DFT results

Task: estimate the PBEsol + Boltzmann transport with a constant mean free path result for rhombohedral Ca2 Ge1 Pd3 (No. 166) (crystal structure from r2SCAN) (remark: not checked against measurements).
Answer: transverse orbital magnetoresistance Δρ/ρ (averaged over three axes, with field times mean free path at 100 T nm) 2.3 %, transverse orbital magnetoresistance Δρ/ρ (averaged over three axes, with field times mean free path at 1000 T nm) 61 %, longitudinal orbital magnetoresistance Δρ/ρ (averaged over three axes, with field times mean free path at 100 T nm) 1.3 % and longitudinal orbital magnetoresistance Δρ/ρ (averaged over three axes, with field times mean free path at 1000 T nm) 27 %

Q: What does LAK + Boltzmann transport with a constant mean free path give for tetragonal In1 Pd2 Y2 (No. 127) (crystal structure from r2SCAN) (remark: not checked against measurements)?
A: The transverse orbital magnetoresistance Δρ/ρ (averaged over three axes, with field times mean free path at 100 T nm) is 3.8 %, the transverse orbital magnetoresistance Δρ/ρ (averaged over three axes, with field times mean free path at 1000 T nm) is 77 %, the longitudinal orbital magnetoresistance Δρ/ρ (averaged over three axes, with field times mean free path at 100 T nm) is 1.0 % and the longitudinal orbital magnetoresistance Δρ/ρ (averaged over three axes, with field times mean free path at 1000 T nm) is 14 %.